Sr10Mg5WMo4O30 in P-1, no. 2 was studied in r²SCAN, where its electric field gradient V_zz at W equals 1.93 ×10²¹ V/m² and its quadrupole asymmetry parameter for tungsten equals 0.19.
Within r2SCAN+rVV10, NiTiSnSe3 in P21/m, no. 11 is found to have an electric field gradient V_zz at Ni of 1.89 ×10²¹ V/m², a quadrupole asymmetry parameter for nickel of 0.14, a modulus of the nickel nuclear quadrupole coupling e²Qq/h of 7.42 MHz, a highest Ni NQR frequency of 3.72 MHz, an electric field gradient V_zz at Ti of -2.02 ×10²¹ V/m² and a quadrupole asymmetry parameter for titanium of 0.30.
Within r²SCAN, Cu5Au5In2 in C2/m, no. 12 is found to have an electric field gradient V_zz at In of 3.84 ×10²¹ V/m², a quadrupole asymmetry parameter for indium of 0.35, a modulus of the indium nuclear quadrupole coupling e²Qq/h of 71.7 MHz and a highest In NQR frequency of 11.8 MHz.
Within r²SCAN, UFe2Ge2 in I4/mmm, no. 139 is found to have an electric field gradient V_zz at Fe of -1.03 ×10²¹ V/m², a quadrupole asymmetry parameter for iron of 0.00, an electric field gradient V_zz at Ge of 7.34 ×10²¹ V/m², a quadrupole asymmetry parameter for germanium of 0.00, a modulus of the germanium nuclear quadrupole coupling e²Qq/h of 34.8 MHz and a highest Ge NQR frequency of 5.79 MHz.
Within r²SCAN, Sr2Cu3AgP4 in P-4m2, no. 115 is found to have an electric field gradient V_zz at Sr of 1.43 ×10²¹ V/m², a quadrupole asymmetry parameter for strontium of 0.02, a modulus of the strontium nuclear quadrupole coupling e²Qq/h of 10.5 MHz, a highest Sr NQR frequency of 1.76 MHz, an electric field gradient V_zz at Ag of 0.67 ×10²¹ V/m² and a quadrupole asymmetry parameter for silver of 0.00.
Within r²SCAN, SrSc3(BO3)4 in R32 is found to have an electric field gradient V_zz at Sr of -2.47 ×10²¹ V/m², a quadrupole asymmetry parameter for strontium of 0.00, a modulus of the strontium nuclear quadrupole coupling e²Qq/h of 18.2 MHz, a highest Sr NQR frequency of 3.03 MHz, an electric field gradient V_zz at Sc of 2.09 ×10²¹ V/m² and a quadrupole asymmetry parameter for scandium of 0.72.
SrAg8Ga4 in I4/mmm, no. 139 was studied in r²SCAN, where its electric field gradient V_zz at Sr equals -0.52 ×10²¹ V/m², its quadrupole asymmetry parameter for strontium equals 0.00, its modulus of the strontium nuclear quadrupole coupling e²Qq/h equals 3.82 MHz, its highest Sr NQR frequency equals 0.637 MHz, its electric field gradient V_zz at Ga equals -2.21 ×10²¹ V/m² and its quadrupole asymmetry parameter for gallium equals 0.08.
Hf3SnB in Cmcm was studied in r²SCAN, where its electric field gradient V_zz at Sn equals 15.6 ×10²¹ V/m², its quadrupole asymmetry parameter for tin equals 0.63, its electric field gradient V_zz at B equals 0.31 ×10²¹ V/m², its quadrupole asymmetry parameter for boron equals 0.21, its modulus of the boron nuclear quadrupole coupling e²Qq/h equals 0.300 MHz and its highest B NQR frequency equals 0.151 MHz.